Calculated properties

Task: estimate the r2SCAN+rVV10 result for lithium tetraiodogallate (P21/c, monoclinic).
Answer: average QTAIM atomic volume of Li 4.2 Å3, average QTAIM atomic volume of Ga 15.3 Å3 and average QTAIM atomic volume of I 48.9 Å3

Task: estimate the r2SCAN result for NaCu3V4O12 (Im-3).
Answer: plasma frequency 2.23 eV, v_F,rms 2.79 ×10⁵ m/s, ρ_0λ product 30.1 ×10⁻¹⁶ Ω m² and current spin polarization 100 %